Calculated properties

hybrid DFT (HSE06) predicts that magnesium at the indium position (MgIn) in WZ AsIn has a (0/-) defect level above the top of the valence band of 0.04 eV and a (0/-) defect level below the bottom of the conduction band of 0.43 eV.
r2SCAN with HSE06 band edges predicts that O on N's site in Mg3WN4 [Pmn21] (site 2a at 0 0.14 0.6) has a (+/0) defect level above the top of the valence band of 3.77 eV, a (+/0) defect level below the bottom of the conduction band of 1.05 eV, a (0/-) defect level above the top of the valence band of 3.85 eV and a (0/-) defect level below the bottom of the conduction band of 0.98 eV.
hybrid DFT (HSE06) predicts that H on O's site in monoclinic HfO2 [P21/c] (site 4e at 0.43 0.17 0.66) has a (+/0) defect level above the top of the valence band of 5.25 eV, a (+/0) defect level below the bottom of the conduction band of 0.47 eV, a (0/-) defect level above the top of the valence band of 5.41 eV and a (0/-) defect level below the bottom of the conduction band of 0.31 eV.
hybrid DFT (HSE06) predicts that terbium at the magnesium position (TbMg) in Cs4H10Mg3 [Cmce] (site 8f at 0 0.12 0.84) (remark: 4f levels left out) has a (+/0) defect level above the top of the valence band of 3.02 eV, a (+/0) defect level below the bottom of the conduction band of 1.25 eV, a (0/-) defect level above the top of the valence band of 4.04 eV and a (0/-) defect level below the bottom of the conduction band of 0.23 eV.
DD-RSH-CAM gives O vacancy in BiZn2VO6 [P-1] (site 2i at 0.44 0.62 0.19) a (2+/+) defect level above the top of the valence band of 2.56 eV and a (2+/+) defect level below the bottom of the conduction band of 2.62 eV.
hybrid DFT (HSE06) predicts that nickel at the magnesium position (NiMg) in Ag2GeMgS4 [I-4] has a (0/-) defect level above the top of the valence band of 1.96 eV and a (0/-) defect level below the bottom of the conduction band of 0.46 eV.
hybrid DFT (HSE06) gives the oxygen self-interstitial (O_{i}) in MgO10P2Ti2 [P2_1/c] a (2+/+) defect level above the top of the valence band of 1.12 eV, a (2+/+) defect level below the bottom of the conduction band of 3.95 eV, a (+/0) defect level above the top of the valence band of 1.97 eV, a (+/0) defect level below the bottom of the conduction band of 3.10 eV, a (0/2-) defect level above the top of the valence band of 3.25 eV and a (0/2-) defect level below the bottom of the conduction band of 1.81 eV.
hybrid DFT (HSE06) predicts that fluorine at the oxygen position (FO) in HO8P2RbZn2 [P-1] (site 2i at 0.43 0.7 0.55) has a (+/-) defect level above the top of the valence band of 3.69 eV and a (+/-) defect level below the bottom of the conduction band of 2.27 eV.